* Mg<sub>2</sub>HfSnO<sub>6</sub> (space group P4/mmm): PBEsol (remark: doubtful) direction-averaged hole mass m<sub>h</sub> (harmonic mean) 1.719 m₀
* Ba<sub>2</sub>SrTi<sub>3</sub>O<sub>9</sub> (space group P4mm): revPBE direction-averaged hole mass m<sub>h</sub> (harmonic mean) 1.335 m₀
* InAlO<sub>3</sub> (space group R3m): r2SCAN (remark: doubtful) direction-averaged hole mass m<sub>h</sub> (harmonic mean) 1.545 m₀
* cubic perovskite magnesium metastannate: PBEsol (remark: doubtful) direction-averaged hole mass m<sub>h</sub> (harmonic mean) 1.200 m₀
* TaNbO<sub>5</sub> (space group Pmc2<sub>1</sub>): r2SCAN direction-averaged hole mass m<sub>h</sub> (harmonic mean) 1.724 m₀
* Ge3SiO8 (space group P2), +1% biaxial strain in the (001) plane, other dimensions held: GLLB-SC direction-averaged hole mass m<sub>h</sub> (harmonic mean) 1.111 m₀
* FeOCl-type zirconium nitride chloride: PBE+D3(BJ) (remark: doubtful) direction-averaged hole mass m<sub>h</sub> (harmonic mean) 0.671 m₀
* Al2BN3 (space group P63mc): TASK direction-averaged hole mass m<sub>h</sub> (harmonic mean) 0.756 m₀
* ordered Na<sub>0.25</sub>Li<sub>0.75</sub>H (space group Pmmm), (100) in-plane biaxial strain of +1.5%, no out-of-plane cell relaxation: LDA direction-averaged hole mass m<sub>h</sub> (harmonic mean) 0.623 m₀
* lithium niobate-type zinc metagermanate: r²SCAN+D3(BJ) direction-averaged hole mass m<sub>h</sub> (harmonic mean) 2.535 m₀
* Cd<sub>3</sub>ZnTe<sub>2</sub>Se<sub>2</sub> (space group Amm2), -2.4% [001] uniaxial strain: GLLB-SC direction-averaged hole mass m<sub>h</sub> (harmonic mean) 0.218 m₀
* alpha-PbF2 (space group Pnma): PBE (remark: doubtful) direction-averaged hole mass m<sub>h</sub> (harmonic mean) 1.884 m₀
* HfSnO<sub>4</sub> (space group I4<sub>1</sub>md), at a pressure of 15 GPa: r2SCAN direction-averaged hole mass m<sub>h</sub> (harmonic mean) 1.651 m₀
* potassium bifluoride (KHF<sub>2</sub>) (space group I4/mcm), +1.5% [100] uniaxial strain: r2SCAN (remark: doubtful) direction-averaged hole mass m<sub>h</sub> (harmonic mean) 4.823 m₀
* tetragonal Ruddlesden-Popper Sr<sub>3</sub>Hf<sub>2</sub>O<sub>7</sub> (space group I4/mmm), +2.4% [110] uniaxial strain: PBE direction-averaged hole mass m<sub>h</sub> (harmonic mean) 1.443 m₀, energy difference ΔE with respect to the unstrained lattice 4.774 meV/atom, σ (uniaxial, tension positive) 4.406 GPa
* Mg<sub>2</sub>Cd<sub>3</sub>HgTe<sub>6</sub> (space group Cm), under biaxial strain of +2% in the (100) plane: PBE direction-averaged hole mass m<sub>h</sub> (harmonic mean) 0.202 m₀, energy difference ΔE with respect to the unstrained lattice 3.012 meV/atom, mean in-plane stress σ<sub>∥</sub> (positive = tensile) 0.696 GPa